Crystal & Space group & System & Method & Remark & Result & measured \\
\hline
CoPSc & Pnma, No. 62 & - & r²SCAN & - & formation energy -1.15 eV per atom & - \\
AsBaMn$_{2}$P & I4mm, No. 107 & Ge replacing As, 1-in-5 replacement & PBEsol & - & spin polarisation near the Fermi level -30.28 %; net spin moment of the cell 15.11 μB; largest spin moment on one atom 1.694 μB & - \\
AuC$_{2}$Li & P$\bar{6}$m2, No. 187 & (11$\bar{2}$0) surface plane, 5.6 Å thick layer & HSE06 & - & electron affinity 3.94 eV & - \\
Sn6GeSi5 & Pm & neutral Sn vacancy (site 2 of 6), 24-atom cell & HSE06 & - & density of states within about 0.4 eV of the Fermi level 0.164 states/eV per atom & - \\
ordered InTe$_{0.75}$S$_{0.25}$ & Fmm2, No. 42 & - & PET-MAD-S 1.6 (machine-learned potential) & - & highest zone-centre vibration of the computed cell 287.9 cm⁻¹ & - \\
Mg$_{3}$SSe$_{2}$ & Cc, No. 9 & - & PBEsol & doubtful & hole mass (harmonic mean over directions) 0.570 m_e & - \\
BrCl$_{6}$Cs$_{2}$Cu & I4/mmm, No. 139 & - & r²SCAN & - & formation energy -1.24 eV per atom & - \\
Mn$_{2}$SSe$_{2}$ & R$\bar{3}$m, No. 166 & - & LDA & - & calculated band gap 0.00 eV & - \\
Ge$_{6}$Ta$_{2}$W & C222, No. 21 & (001) surface plane, 6.7 Å thick layer & HSE06 & - & work function 4.32 eV & - \\
alpha-quartz silica & - & (0001) surface plane, 7.3 Å thick layer & r²SCAN+rVV10 & - & electron affinity 4.49 eV & SiO2 (amorphous): electron affinity = 0.9 eV (298 K) \\
GaPt$_{3}$ & I4/mcm, No. 140 & (101) surface plane, 9.0 Å thick layer & TM & - & work function 5.15 eV & - \\
S$_{7}$SeSn$_{2}$Zr$_{2}$ & Pm, No. 6 & - & HSE06+D3 & - & mean electron effective mass 0.43 electron masses & - \\
GeNi$_{3}$PdSi & P3m1, No. 156 & (11$\bar{2}$0) surface plane, 7.9 Å thick layer & AM05 & - & density of states within about 0.2 eV of the Fermi level 0.628 states/eV per atom & - \\
Ba2SrAu6 & P-31m & neutral Ba vacancy, 27-atom cell, from the pure elements & HSE06 & doubtful: it includes the strain energy of another functional's geometry & formation energy 3.31 eV & - \\
CoCrPt$_{2}$ & I4/mmm, No. 139 & (100) surface plane, 3.7 Å thick layer & SevenNet-0 (machine-learned potential) & not the ground state & surface energy 1.90 J/m² & - \\
Al$_{8}$Ga$_{4}$La$_{2}$PdPt & I4/mmm, No. 139 & - & r²SCAN+rVV10 & doubtful: it includes the strain energy of another functional's geometry & energy of mixing from LaPdGa2Al4 and LaPtGa2Al4 in the P4/mmm structure 1.565 meV/atom & - \\